DFT results

C9H13N3O (P-1) was studied in r2SCAN+rVV10, where its number of 2p electrons per carbon atom in filled states equals 2.7, its occupied C 2p band centre relative to the VBM equals -5.32 eV, its number of 1s electrons per hydrogen atom in filled states equals 0.6, its occupied H 1s band centre relative to the VBM equals -6.32 eV, its number of 2p electrons per oxygen atom in filled states equals 4.7 and its occupied O 2p band centre relative to the VBM equals -4.27 eV.
Within DFT (r2SCAN), YPt4Zn2Al (R-3m) is found to have a number of 3p electrons per aluminum atom in filled states of 2.4 and an occupied Al 3p band center relative to the Fermi level of -4.95 eV.
Ca2AsAt (R-3m) was studied in r2SCAN+rVV10, where its number of 4s electrons per arsenic atom in filled states equals 1.8, its occupied As 4s band centre relative to the VBM equals -8.98 eV, its number of 4p electrons per arsenic atom in filled states equals 5.0, its occupied As 4p band centre relative to the VBM equals -0.79 eV, its number of 6p electrons per astatine atom in filled states equals 5.7 and its occupied At 6p band centre relative to the VBM equals -3.24 eV.
B2 LuZn was studied in DFT (r2SCAN), where its number of 5d electrons per lutetium atom in filled states equals 2.6, its occupied Lu 5d band center relative to the Fermi level equals -2.10 eV, its number of 4f electrons per lutetium atom in filled states equals 14, its occupied Lu 4f band center relative to the Fermi level equals -5.19 eV, its number of 3d electrons per zinc atom in filled states equals 9.9 and its occupied Zn 3d band center relative to the Fermi level equals -7.33 eV.
Pd2MnIn (P4/mmm) was studied in DFT (r2SCAN), where its number of 4d electrons per palladium atom in filled states equals 9.4, its occupied Pd 4d band center relative to the Fermi level equals -3.35 eV, its number of 3d electrons per manganese atom in filled states equals 5.4, its occupied Mn 3d band center relative to the Fermi level equals -3.50 eV, its number of 5s electrons per indium atom in filled states equals 1.1 and its occupied In 5s band center relative to the Fermi level equals -6.73 eV.
Cu10Sn3 (P63/m) was studied in DFT (r2SCAN), where its number of 3d electrons per copper atom in filled states equals 9.8, its occupied Cu 3d band center relative to the Fermi level equals -3.45 eV, its number of 5s electrons per tin atom in filled states equals 1.5, its occupied Sn 5s band center relative to the Fermi level equals -8.34 eV, its number of 5p electrons per tin atom in filled states equals 3.4 and its occupied Sn 5p band center relative to the Fermi level equals -4.14 eV.
Hf2TaAg (P4/mmm) was studied in DFT (r2SCAN), where its number of 5d electrons per hafnium atom in filled states equals 3.1, its occupied Hf 5d band center relative to the Fermi level equals -1.95 eV, its number of 5d electrons per tantalum atom in filled states equals 3.9, its occupied Ta 5d band center relative to the Fermi level equals -2.02 eV, its number of 4d electrons per silver atom in filled states equals 9.7 and its occupied Ag 4d band center relative to the Fermi level equals -5.58 eV.
Within DFT (r2SCAN), LaIrPdSn2 (P4/nmm) is found to have a number of 5d electrons per lanthanum atom in filled states of 2.0, an occupied La 5d band center relative to the Fermi level of -2.29 eV, a number of 4f electrons per lanthanum atom in filled states of 0.2, an occupied La 4f band center relative to the Fermi level of -1.67 eV, a number of 5d electrons per iridium atom in filled states of 8.2 and an occupied Ir 5d band center relative to the Fermi level of -2.49 eV.
K3Tl3SnO8 (R-3m) was studied in DFT (r2SCAN), where its number of 5s electrons per tin atom in filled states equals 0.7, its occupied Sn 5s band centre relative to the VBM equals -5.62 eV, its number of 5p electrons per tin atom in filled states equals 0.9, its occupied Sn 5p band centre relative to the VBM equals -3.01 eV, its number of 2p electrons per oxygen atom in filled states equals 5.0 and its occupied O 2p band centre relative to the VBM equals -1.69 eV.
Within DFT (r2SCAN), Y2Pd6Sb3 (P-62m) is found to have a number of 4d electrons per yttrium atom in filled states of 2.0, an occupied Y 4d band center relative to the Fermi level of -2.72 eV, a number of 4d electrons per palladium atom in filled states of 9.4, an occupied Pd 4d band center relative to the Fermi level of -3.22 eV, a number of 5s electrons per antimony atom in filled states of 1.5 and an occupied Sb 5s band center relative to the Fermi level of -10.61 eV.
Within DFT (r2SCAN), SrAl2O4 (P6_3) is found to have a number of 3p electrons per aluminum atom in filled states of 0.7, an occupied Al 3p band centre relative to the VBM of -2.80 eV, a number of 2p electrons per oxygen atom in filled states of 5.3 and an occupied O 2p band centre relative to the VBM of -1.80 eV.
Within DFT (r2SCAN), MnNiRuGe (F-43m) is found to have a number of 3d electrons per manganese atom in filled states of 5.6, an occupied Mn 3d band center relative to the Fermi level of -3.06 eV, a number of 3d electrons per nickel atom in filled states of 8.8, an occupied Ni 3d band center relative to the Fermi level of -2.91 eV, a number of 4d electrons per ruthenium atom in filled states of 7.6 and an occupied Ru 4d band center relative to the Fermi level of -2.99 eV.
Cu(SCN)2 (P-1) was studied in r2SCAN+rVV10, where its number of 3p electrons per sulfur atom in filled states equals 4.2 and its occupied S 3p band centre relative to the VBM equals -2.81 eV.
CuSeO3 (P2_1/c) was studied in r2SCAN+U, where its number of 3d electrons per copper atom in filled states equals 9.2, its occupied Cu 3d band centre relative to the VBM equals -3.20 eV, its number of 4p electrons per selenium atom in filled states equals 2.1, its occupied Se 4p band centre relative to the VBM equals -4.86 eV, its number of 2p electrons per oxygen atom in filled states equals 5.0 and its occupied O 2p band centre relative to the VBM equals -2.94 eV.
Zr2PbC (P6_3/mmc) was studied in DFT (r2SCAN), where its number of 4d electrons per zirconium atom in filled states equals 2.9, its occupied Zr 4d band center relative to the Fermi level equals -2.82 eV, its number of 6s electrons per lead atom in filled states equals 1.6, its occupied Pb 6s band center relative to the Fermi level equals -9.11 eV, its number of 6p electrons per lead atom in filled states equals 2.7 and its occupied Pb 6p band center relative to the Fermi level equals -2.88 eV.
NiCu (Pmmn) was studied in DFT (r2SCAN), where its number of 3d electrons per nickel atom in filled states equals 8.9, its occupied Ni 3d band center relative to the Fermi level equals -1.93 eV, its number of 3d electrons per copper atom in filled states equals 9.8 and its occupied Cu 3d band center relative to the Fermi level equals -3.02 eV.